Computed values

Crystal	Symmetry	Method	Cell volume per atom [Å^3/atom]
AgLa2Y	No. 119	GGA-PBEsol	28.1